Computed values

Crystal & Symmetry & System & Theory & Remark & Result \\
\hline
CaNi2Si2 & I4/mmm & - & DFT (r2SCAN) & - & formation enthalpy -0.65 eV atom⁻¹ \\
KAu3S2 & P-3m1 & - & a fit to the RPA's screening (on r2SCAN's bands) & - & inverse range of the dielectric screening 1.20 Å⁻¹ \\
KZn7Pd7VF48 & P1 & - & r2SCAN0 & - & volume 12.4 Å³ per atom \\
As5 Mg2 Sn2 Tl1(11-1) & P1, #1 & - & r2SCAN+rVV10 & - & E_surf 0.76 J m-2 \\
CsRbBeSiTe4 & C2 & Li on Be's site & r2SCAN+rVV10, against HSE06's band edges & - & acceptor energy level EA measured from the top of the valence band 0.51 eV; deepest defect transition level, from the nearer of the VBM and CBM 0.51 eV \\
As1 Sn1 Ta1 V4 W17 & I4mm, #107 & - & DFT (r2SCAN) & the magnetic order is undecided & max. atomic moment 0.32 Bohr magnetons; magnetic polarization J 0.01 T; magnitude of the spin polarisation P at the Fermi energy 3 %; lowest energy among non-FM spin configurations, referenced to FM 0.0 meV per magnetic atom \\
Mg6Pd5HfBr36 & P321 & - & HSEsol & - & formation enthalpy -0.95 eV atom⁻¹ \\
Si15As16P2S15 & P1 & - & rev-vdW-DF2 & - & formation enthalpy -0.25 eV atom⁻¹ \\